First-principles data

With rev-vdW-DF2, we obtain for the band of the C-C stretch of CH3 bonded to C (mixed with the N-C stretch of CH3 bonded to N; one mode per cell) at the reacting site before the step O-H* + O-Hf(NEtMe)3* → (O)2Hf(NEtMe)2* + HNEtMe (earlier: Hf(NEtMe)4 binds at O-H and loses NEtMe as HNEtMe) on amorphous SiO2 with 4.1 OH per nm² (1.5 nm² cell) (remark: one small patch, and a learned potential made the glass) a ⟨d⟩ of the stretching bonds of 1.521 Å.

With r²SCAN+rVV10, we obtain for the band of the Si-H stretch of SiH bonded to three Si (one mode per cell) at the reacting site after the step GeH4(g) → GeH3* + H* (at the two atoms of one dimer (bare Si and bare Si)) on pristine Si(001)(2×1) (2.4 nm² surface cell) (remark: the product may have lower forms) a ⟨d⟩ of the stretching bonds of 1.492 Å and a Cartesian IFC between the bonded atoms in the bond direction of 16.1 eV/Å².

Calculations on the band of the O-H stretch of weakly hydrogen-bonded OH bonded to two Al (the higher in wavenumber of 2 such; one mode per cell) at the reacting site after the step O-H* + SiMe2(NMe2)2 → O-SiMe2(NMe2)* + HNMe2 on surface-hydroxylated α-Al2O3(0001) with bridge-bonded OH at an areal density of 15.3 nm⁻² (1.4 nm² surface cell) with rev-vdW-DF2 (remark: the product may have lower forms) yield a ⟨d⟩ of the stretching bonds of 0.966 Å.

Calculations on the band of the N-C stretch of CH2 bonded to C and N (mixed with the N-C stretch of CH3 bonded to N; skeletal bend at Si bonded to four N; the highest in wavenumber of 3 such; one mode per cell) at the reacting site after the step Hf(NEtMe)4 → Hf(NEtMe)3* + NEtMe* on pristine (0001) face of beta-Si3N4 (1.5 nm² surface cell) with rev-vdW-DF2 (remark: the product may have lower forms) yield a ⟨d⟩ of the stretching bonds of 1.454 Å.